compound & space group & case & experiment & method & remark & result \\
\hline
polar o-phase (Pca21) Hf0.5Zr0.5O2 (010) film with 4 layers of metal ions and vacuum on both sides & - & spontaneous polarization along c, Hf/Zr/Hf/Zr plane sequence, bare slab & - & LDA on r2SCAN+rVV10 geometries & not checked against measurements & surface formation energy (mean of both faces) 2.01 J/m²; E − E(bulk monoclinic P21/c) 875.0 meV per cation; ΔE_bulk of the parent phase relative to the m-phase (P21/c) 43.3 meV per cation; absolute vacuum-level difference between the two surfaces 0.00 eV \\
freestanding (100)-oriented brookite (Pbca) TiO2 film 6 cation layers thick & - & indices based on a 9.2 × 5.4 × 5.1 Å unit cell, Cl substituted for 1 O per 28 Å² on each face, 2 Cl per O removed & - & r2SCAN+rVV10 & not checked against measurements & surface formation energy (mean of both faces, relative to the crystal and free HCl and H2O at 0 K) 0.88 J/m²; oxygen-to-chlorine substitution energy of the bare film per O replaced by 2 Cl (reactant HCl, byproduct H2O, negative if favorable) -0.863 eV; absolute vacuum-level difference between the two surfaces 0.00 eV; IP − IP_bare (each from the bulk valence band edge and averaged over both faces) 0.58 eV \\
(210)-oriented copper surface & Fm-3m, No. 225 & non-reconstructed, misoriented from the (110) plane & Cu (Fm-3m): mean surface energy 1.6 J/m² (solid just below melting point, approximate) & LDA on rescaled PBEsol geometries & not checked against measurements & surface formation energy 2.17 J/m² \\
free-standing (010) slab of monoclinic (P21/c) HfO2 with 6 cation layers & - & H2O adsorbed on both faces, 1 per 26 Å² on each & - & PBEsol on r2SCAN+rVV10 geometries & the same calculation in r2SCAN+rVV10 missed its lab check & surface formation energy (mean of both faces, relative to the crystal and free H2O at 0 K) 0.62 J/m²; binding energy per adsorbed H2O relative to the pristine film (negative for favorable binding) -1.407 eV \\
(211)-oriented titanium trialuminide surface & I4/mmm, No. 139 & outer planes as cut: Al/Al/Ti/Al at depths of 0.0/0.4/0.8/1.3 Å, axes: 3.8 × 3.8 × 8.6 Å & - & optB88-vdW//rev-vdW-DF2 & not checked against measurements; the surface reconstructs far from this termination & surface formation energy (at mid-range chemical potentials) 1.86 J/m² \\
polar o-phase (Pca21) ZrO2 (010) film with 6 layers of metal ions and vacuum on both sides & - & polar axis along c, each face with 1 × (2 N substituted for 3 O) per 27 Å² surface cell & - & PBEsol on r2SCAN+rVV10 geometries & not checked against measurements & surface formation energy (mean of both faces, relative to the crystal and free NH3 and H2O at 0 K) 4.33 J/m²; total energy referenced to the monoclinic (P21/c) bulk crystal and isolated NH3 and H2O at T = 0 K 1260.3 meV per cation; ΔE_bulk of the parent phase relative to the m-phase (P21/c) 52.3 meV per cation; formation energy from the clean slab per 2 N substituted for 3 O (NH3 consumed, H2O released, negative if exothermic) 4.388 eV; absolute vacuum-level difference between the two surfaces 0.00 eV \\
(010)-oriented hafnium monosilicide surface & Pnma, No. 62 & axes: 6.9 × 3.8 × 5.2 Å & - & r2SCAN+rVV10//rev-vdW-DF2 & not checked against measurements & surface formation energy 2.20 J/m² \\
NiSi & Pnma & (001) surface, outer planes as cut: Si/Si/Ni/Ni at depths of 0.0/0.9/1.5/2.2 Å, axes: 5.2 × 3.4 × 5.6 Å & - & optB88-vdW//rev-vdW-DF2 & not checked against measurements & surface formation energy (at mid-range chemical potentials) 1.96 J/m² \\
cubic MgO (110) slab model (rock salt, Fm-3m, 10 cation layers, no substrate) & - & 2×2 cell of area 50 Å², 2 O added to each side in a peroxo configuration & - & r2SCAN on r2SCAN+rVV10 geometries & not checked against measurements & surface formation energy (mean of both faces, relative to the crystal and free O2 at 0 K) 2.30 J/m²; energy relative to the bulk rock salt (Fm-3m) phase and free O2 at 0 K 356.1 meV per cation; chemisorption energy per O from O2 as a peroxo species on the bare film (negative when favoured) -0.336 eV; absolute vacuum-level difference between the two surfaces 0.00 eV \\
(375)-oriented cobalt disilicide surface & - & fluorite-type, no reconstruction, stepped surface with (111) terraces ending in a full Si-Co-Si layer, edge termination ranked third in stability by PBEsol at the midpoint of the chemical potential range, minimum coordination number 4 (on Co), Si-deficient by 1 atom per period with respect to the crystal and its terraces & - & LDA on rescaled PBEsol geometries & not checked against measurements & surface formation energy (chemical potentials midway between the pure elements' limits) 2.32 J/m² \\
moly disilicide & - & (1 1 -1)-oriented surface, C11b structure, unreconstructed, vicinal to (110), second lowest-energy edge termination in PBEsol at midway chemical potentials, whose least coordinated atom is Si with 5 neighbours, stoichiometric & - & RPBE on rescaled PBEsol geometries & not checked against measurements & surface formation energy 2.17 J/m² \\
(100)-oriented freestanding β-Ga2O3 (C2/m) film 6 cation layers thick & - & indices in the a, b, c = 12.2, 3.0, 5.8 Å setting, adsorbate-free & - & PBEsol on r2SCAN+rVV10 geometries & not checked against measurements & surface formation energy (mean of both faces) 0.59 J/m²; energy relative to the bulk β (C2/m) phase 108.5 meV per cation; absolute vacuum-level difference between the two surfaces 0.00 eV \\